Computed values

With EV93, we obtain for magnesium gallium oxide in R3m a calculated band gap of 3.03 eV.